According to r²SCAN, Al2TaNbO8 (space group Imm2) has a conduction-band effective mass of 1.66 m_0.
At the EV93 level, MgHg2ZnSe4 (space group P-42m) shows a conduction-band effective mass of 0.10 m_0.
At the HISS+SOC level, K2YBiS4 (space group P2/m) shows a conduction-band effective mass of 0.54 m_0.
At the HSE06 level, SrSn3Te3Se (space group Amm2) shows a conduction-band effective mass of 0.11 m_0.
At the r²SCAN level, Pb4CdS5 (space group I4/m) shows a conduction-band effective mass of 0.23 m_0.
At the HSE06 level, BaNbBiO6 (space group P312) shows a conduction-band effective mass of 0.54 m_0.
According to r²SCAN, Mg3BN3 (space group P4/mmm) has a conduction-band effective mass of 0.30 m_0.
According to PBEsol, CuIn4AlSe8 (space group P-42m) (remark: doubtful: the gap is so narrow that the bands may be inverted) has a conduction-band effective mass of 0.08 m_0.